First-principles data

formula	space group	case	theory	remark	result
planar-constrained layered hexagonal phase of AlN with 2.08% of the cations replaced by Hf and 2.08% of the anions by C	-	0 GPa, Al47HfCN47 quasirandom supercell, single configuration	r²SCAN+rVV10	-	volume per cation 19.63 Å3; c/a ratio 1.261
RhAl	No. 221	vacancy-mediated migration of Ta, Al sublattice, paired with V_Al, rich limits at the elemental references or the onset of spontaneous vacancy formation, other compounds not considered	RPBE on r²SCAN geometries	the same calculation in r2SCAN missed its lab check; may not be converged with the cell's size; diffusion in real samples may be far faster	diffusion activation energy at the equilibrium vacancy concentration under Rh-rich conditions 2.93 eV; diffusion activation energy at the equilibrium vacancy concentration under Al-rich conditions 4.52 eV
rutile GeO2	No. 136	Ga–Si defect pair (Ga_Ge–Si_Ge), net charge 0, electron spin 1/2, roughly Cs local symmetry	r²SCAN on HSE06 geometries	-	net spin magnetization summed over all Ga sites -0.01 electrons; net spin magnetization summed over all Ge sites -0.03 electrons; net spin magnetization summed over all O sites 1.04 electrons; net spin magnetization summed over all Si sites -0.01 electrons
wurtzite GaN	P63mc	Li on Ga's site next to S on N's site, charge -1, atom: Ga with 3 N at 1.92 to 1.93 Å and 1 S at 2.22 Å, 2.2 Å from the defect	r2SCAN	-	ground-state partial charge on gallium from Bader analysis 1.54 e; change in Ga Bader charge relative to the perfect crystal -0.07 e